compound; space group; functional; result
CaNiO3; R-3c; r2SCAN+U; "Im ε_inter at ħω = 0.5 eV 39; Im ε_inter at ħω = 0.75 eV 21; Im ε_inter at ħω = 1 eV 14; Im ε_inter at ħω = 1.25 eV 16; Im ε_inter at ħω = 1.5 eV 13; Im ε_inter at ħω = 2 eV 8.7"
Sc3Rh2Al9; Immm; r2SCAN; "Im ε_inter at ħω = 0.5 eV 32; Im ε_inter at ħω = 0.75 eV 39; Im ε_inter at ħω = 1 eV 35; Im ε_inter at ħω = 1.25 eV 37; Im ε_inter at ħω = 1.5 eV 33; Im ε_inter at ħω = 2 eV 22"
Sr2IrN2; I4/mmm; r2SCAN; "Im ε_inter at ħω = 3 eV 10; Im ε_inter at ħω = 5 eV 3.2"
Sr2MnPtO6; I4/m; r2SCAN+U; "Im ε_inter at ħω = 0.5 eV 6.1; Im ε_inter at ħω = 0.75 eV 7.7; Im ε_inter at ħω = 1 eV 7.2; Im ε_inter at ħω = 1.25 eV 5.6; Im ε_inter at ħω = 1.5 eV 7.5; Im ε_inter at ħω = 2 eV 5.2"
Sn1 Te3; Cmcm; r2SCAN+rVV10; "Im ε_inter at ħω = 3 eV 11; Im ε_inter at ħω = 5 eV 2.8"
Ag3 Au3 Sn2; C2/m; r2SCAN; "Im ε_inter at ħω = 3 eV 9.5; Im ε_inter at ħω = 5 eV 4.2"
Ga2 Ni1; Fm3̄m; r2SCAN; "Im ε_inter at ħω = 3 eV 24; Im ε_inter at ħω = 5 eV 6.2"
Ba3 Hf1 Ir2 O9; P6₃/mmc; r2SCAN; "Im ε_inter at ħω = 3 eV 0.56; Im ε_inter at ħω = 5 eV 3.2"
Mg1 Rh6 Sc5; Immm; r2SCAN; "Im ε_inter at ħω = 0.5 eV 65; Im ε_inter at ħω = 0.75 eV 57; Im ε_inter at ħω = 1 eV 47; Im ε_inter at ħω = 1.25 eV 31; Im ε_inter at ħω = 1.5 eV 20; Im ε_inter at ħω = 2 eV 11"
SrLa2Ni2; P4/mbm; r2SCAN; "Im ε_inter at ħω = 3 eV 12; Im ε_inter at ħω = 5 eV 3.5"
Cu15Ga; P4/mmm; r2SCAN; "Im ε_inter at ħω = 3 eV 7.1; Im ε_inter at ħω = 5 eV 6.7"
Co1 Ga2 Mn1 Pt2 Ti2; P4̄m2; r2SCAN; "Im ε_inter at ħω = 3 eV 18; Im ε_inter at ħω = 5 eV 11"
Cl6 Fr1 Ir1; R3̄m; r2SCAN+rVV10; "Im ε_inter at ħω = 0.5 eV 3.3; Im ε_inter at ħω = 0.75 eV 1.9; Im ε_inter at ħω = 1 eV 2.6; Im ε_inter at ħω = 1.25 eV 3.7; Im ε_inter at ħω = 1.5 eV 3.0; Im ε_inter at ħω = 2 eV 0.79"
Zr4IrN2; Cmcm; r2SCAN; "Im ε_inter at ħω = 3 eV 11; Im ε_inter at ħω = 5 eV 10"
Ca2LaBi5; I4/mmm; r2SCAN+rVV10; "Im ε_inter at ħω = 0.5 eV 54; Im ε_inter at ħω = 0.75 eV 42; Im ε_inter at ħω = 1 eV 18; Im ε_inter at ħω = 1.25 eV 15; Im ε_inter at ħω = 1.5 eV 24; Im ε_inter at ħω = 2 eV 16"
AlTa4S8; F-43m; r2SCAN; "Im ε_inter at ħω = 0.5 eV 4.3; Im ε_inter at ħω = 0.75 eV 1.0; Im ε_inter at ħω = 1 eV 4.3; Im ε_inter at ħω = 1.25 eV 6.9; Im ε_inter at ħω = 1.5 eV 1.5; Im ε_inter at ħω = 2 eV 3.7"